DFT results

compound & system & functional & remark & result \\
\hline
isolated neutral Kr–Zr diatomic system & lowest-energy electronic solution found, classical scattering integral over the repulsive part of the pair potential, energy as E_CM & scalar-relativistic ωB97M-V & not checked against measurements & diffusion cross section at 100 eV 5.08 Å²; diffusion cross section at 300 eV 3.06 Å²; diffusion cross section at 1000 eV 1.58 Å²; diffusion cross section at 3000 eV 0.827 Å² \\
an isolated pair of neutral Ar and Co atoms & lowest electronic state found, classical scattering by the repulsive part of the potential, by centre-of-mass energy & scalar-relativistic MP2 & not checked against measurements; less sure, as one determinant describes the pair poorly; far from CCSD(T), as second order isn't enough & diffusion cross section at 100 eV 2.99 Å²; diffusion cross section at 300 eV 1.79 Å²; diffusion cross section at 1000 eV 0.958 Å²; diffusion cross section at 3000 eV 0.456 Å² \\
an isolated pair of neutral Li and Cs atoms & lowest electronic state found, classical scattering by the repulsive part of the potential, by centre-of-mass energy & scalar-relativistic CCSD(T) & not checked against measurements; less sure, as one determinant describes the pair poorly & diffusion cross section at 100 eV 2.57 Å²; diffusion cross section at 300 eV 1.29 Å²; diffusion cross section at 1000 eV 0.529 Å²; diffusion cross section at 3000 eV 0.208 Å² \\
isolated neutral C–K diatomic system & lowest-energy electronic solution found, classical scattering integral over the repulsive part of the pair potential, energy as E_CM & scalar-relativistic Hartree-Fock & not checked against measurements & diffusion cross section at 100 eV 2.10 Å²; diffusion cross section at 300 eV 1.14 Å²; diffusion cross section at 1000 eV 0.454 Å²; diffusion cross section at 3000 eV 0.175 Å² \\
an isolated pair of neutral Ar and Os atoms & lowest electronic state found, classical scattering by the repulsive part of the potential, by centre-of-mass energy & scalar-relativistic PBE0 & not checked against measurements & diffusion cross section at 100 eV 4.17 Å²; diffusion cross section at 300 eV 2.62 Å²; diffusion cross section at 1000 eV 1.43 Å²; diffusion cross section at 3000 eV 0.740 Å² \\
isolated neutral Ti–Ir diatomic system & lowest-energy electronic solution found, classical scattering integral over the repulsive part of the pair potential, energy as E_CM & scalar-relativistic r2SCAN & not checked against measurements & diffusion cross section at 100 eV 3.96 Å²; diffusion cross section at 300 eV 2.63 Å²; diffusion cross section at 1000 eV 1.53 Å²; diffusion cross section at 3000 eV 0.824 Å² \\
an isolated pair of neutral Na and Cr atoms & lowest electronic state found, classical scattering by the repulsive part of the potential, by centre-of-mass energy & scalar-relativistic r2SCAN & not checked against measurements & diffusion cross section at 100 eV 2.85 Å²; diffusion cross section at 300 eV 1.51 Å²; diffusion cross section at 1000 eV 0.693 Å²; diffusion cross section at 3000 eV 0.313 Å² \\
isolated neutral Pd–Sb diatomic system & lowest-energy electronic solution found, classical scattering integral over the repulsive part of the pair potential, energy as E_CM & scalar-relativistic r2SCAN & not checked against measurements & diffusion cross section at 100 eV 5.32 Å²; diffusion cross section at 300 eV 3.50 Å²; diffusion cross section at 1000 eV 1.96 Å²; diffusion cross section at 3000 eV 1.07 Å² \\
isolated neutral O–Na diatomic system & lowest-energy electronic solution found, classical scattering integral over the repulsive part of the pair potential, energy as E_CM & scalar-relativistic LDA & not checked against measurements & diffusion cross section at 100 eV 1.62 Å²; diffusion cross section at 300 eV 0.859 Å²; diffusion cross section at 1000 eV 0.377 Å²; diffusion cross section at 3000 eV 0.140 Å² \\
isolated neutral Co–Kr diatomic system & lowest-energy electronic solution found, classical scattering integral over the repulsive part of the pair potential, energy as E_CM & scalar-relativistic PBE0 & not checked against measurements & diffusion cross section at 100 eV 3.76 Å²; diffusion cross section at 300 eV 2.36 Å²; diffusion cross section at 1000 eV 1.31 Å²; diffusion cross section at 3000 eV 0.663 Å² \\
isolated neutral As–Ag diatomic system & lowest-energy electronic solution found, classical scattering integral over the repulsive part of the pair potential, energy as E_CM & scalar-relativistic CCSD(T) & not checked against measurements & diffusion cross section at 100 eV 4.46 Å²; diffusion cross section at 300 eV 2.91 Å² \\
isolated neutral Ar–Hf diatomic system & lowest-energy electronic solution found, classical scattering integral over the repulsive part of the pair potential, energy as E_CM & scalar-relativistic CCSD(T) & not checked against measurements & diffusion cross section at 100 eV 4.34 Å²; diffusion cross section at 300 eV 2.60 Å²; diffusion cross section at 1000 eV 1.37 Å² \\
isolated neutral Ca–W diatomic system & lowest-energy electronic solution found, classical scattering integral over the repulsive part of the pair potential, energy as E_CM & scalar-relativistic PBE0 & not checked against measurements & diffusion cross section at 100 eV 4.21 Å²; diffusion cross section at 300 eV 2.64 Å²; diffusion cross section at 1000 eV 1.45 Å²; diffusion cross section at 3000 eV 0.762 Å² \\
isolated neutral Ar–Se diatomic system & lowest-energy electronic solution found, classical scattering integral over the repulsive part of the pair potential, energy as E_CM & scalar-relativistic ωB97M-V & not checked against measurements & diffusion cross section at 100 eV 3.93 Å²; diffusion cross section at 300 eV 2.31 Å²; diffusion cross section at 1000 eV 1.11 Å²; diffusion cross section at 3000 eV 0.539 Å² \\
isolated neutral Hf–Re diatomic system & lowest-energy electronic solution found, classical scattering integral over the repulsive part of the pair potential, energy as E_CM & scalar-relativistic r2SCAN & not checked against measurements & diffusion cross section at 100 eV 4.92 Å²; diffusion cross section at 300 eV 3.40 Å²; diffusion cross section at 1000 eV 2.10 Å²; diffusion cross section at 3000 eV 1.25 Å² \\
isolated neutral Li–Hg diatomic system & lowest-energy electronic solution found, classical scattering integral over the repulsive part of the pair potential, energy as E_CM & scalar-relativistic CCSD(T) & not checked against measurements & diffusion cross section at 100 eV 2.37 Å²; diffusion cross section at 300 eV 1.25 Å²; diffusion cross section at 1000 eV 0.555 Å² \\
an isolated pair of neutral Co and Ir atoms & lowest electronic state found, classical scattering by the repulsive part of the potential, by centre-of-mass energy & scalar-relativistic MP2 & not checked against measurements; less sure, as one determinant describes the pair poorly; far from CCSD(T), as second order isn't enough & diffusion cross section at 100 eV 4.02 Å² \\
isolated neutral O–Ag diatomic system & lowest-energy electronic solution found, classical scattering integral over the repulsive part of the pair potential, energy as E_CM & scalar-relativistic CCSD(T) & not checked against measurements & diffusion cross section at 100 eV 2.76 Å²; diffusion cross section at 300 eV 1.64 Å²; diffusion cross section at 1000 eV 0.841 Å²; diffusion cross section at 3000 eV 0.385 Å² \\
isolated neutral F–K diatomic system & lowest-energy electronic solution found, classical scattering integral over the repulsive part of the pair potential, energy as E_CM & scalar-relativistic r2SCAN & not checked against measurements & diffusion cross section at 100 eV 2.22 Å²; diffusion cross section at 300 eV 1.28 Å²; diffusion cross section at 1000 eV 0.594 Å²; diffusion cross section at 3000 eV 0.236 Å² \\
isolated neutral Ti–Pb diatomic system & lowest-energy electronic solution found, classical scattering integral over the repulsive part of the pair potential, energy as E_CM & scalar-relativistic ωB97M-V & not checked against measurements & diffusion cross section at 100 eV 4.96 Å²; diffusion cross section at 300 eV 3.03 Å²; diffusion cross section at 1000 eV 1.63 Å²; diffusion cross section at 3000 eV 0.869 Å² \\
an isolated pair of neutral Br and Sb atoms & lowest electronic state found, classical scattering by the repulsive part of the potential, by centre-of-mass energy & scalar-relativistic CCSD(T) & not checked against measurements & diffusion cross section at 100 eV 5.14 Å²; diffusion cross section at 300 eV 3.19 Å²; diffusion cross section at 1000 eV 1.78 Å²; diffusion cross section at 3000 eV 0.925 Å² \\
isolated neutral B–K diatomic system & lowest-energy electronic solution found, classical scattering integral over the repulsive part of the pair potential, energy as E_CM & scalar-relativistic r2SCAN & not checked against measurements & diffusion cross section at 100 eV 2.06 Å²; diffusion cross section at 300 eV 1.04 Å²; diffusion cross section at 1000 eV 0.403 Å²; diffusion cross section at 3000 eV 0.150 Å² \\
isolated neutral Y–Ba diatomic system & lowest-energy electronic solution found, classical scattering integral over the repulsive part of the pair potential, energy as E_CM & scalar-relativistic CCSD(T) & not checked against measurements; less sure, as one determinant describes the pair poorly & diffusion cross section at 100 eV 6.02 Å²; diffusion cross section at 300 eV 3.67 Å²; diffusion cross section at 1000 eV 1.94 Å²; diffusion cross section at 3000 eV 1.03 Å² \\
isolated neutral Be–Rb diatomic system & lowest-energy electronic solution found, classical scattering integral over the repulsive part of the pair potential, energy as E_CM & scalar-relativistic Hartree-Fock & not checked against measurements & diffusion cross section at 100 eV 2.49 Å²; diffusion cross section at 300 eV 1.22 Å²; diffusion cross section at 1000 eV 0.509 Å²; diffusion cross section at 3000 eV 0.193 Å² \\